{"formula": "HfPb₂", "sg": "P4/nmm, no. 129", "case": "on the lattice of HfSb2", "xc": "LDA (VWN)", "DOS within ~0.2 eV of E_F [states/eV per atom]": 0.650}
{"formula": "MgZn6In", "sg": "P-6m2", "case": "on the lattice of MgCu6In", "xc": "DFT-HSE06", "computed VBM–CBM gap [eV]": 0.0}